We ran PBEsol on ScGe2NbO8 [No. 82] (+1% strain applied along the [001] axis) (remark: doubtful) and found that its m_h* (harmonic average over directions) is 1.473 m_e. We ran LDA on PbGeSi4N8 [Pm] and found that its m_h* (harmonic average over directions) is 1.603 m_e. When AlInGa2O6 [R3] is calculated with PBEsol (remark: doubtful), the m_h* (harmonic average over directions) is 1.596 m_e. When CsTlAs2F12 [No. 2] ((001) biaxial strain, ε = -3.6%) is calculated with WC (remark: doubtful), the m_h* (harmonic average over directions) is 5.534 m_e. We ran RPBE on cubic zirconium oxide (under 3 GPa) and found that its m_h* (harmonic average over directions) is 0.714 m_e. We ran PBE on an isolated sheet of ordered W0.25Mo0.75O3 (-2% in-plane biaxial strain) and found that its m_h* (harmonic average over directions) is 1.221 m_e, its strain energy E_s is 7.225 meV atom⁻¹ and its average in-plane stress (tensile positive) is -3.542 N/m. We ran GLLB-SC on T2-MgAl2C2 [P-3m1] (-2.4% biaxial strain in the (11-20) plane, other dimensions held) (remark: doubtful) and found that its m_h* (harmonic average over directions) is 0.715 m_e. We ran PBE+D3 on Ag2FBr [No. 129] and found that its m_h* (harmonic average over directions) is 0.885 m_e.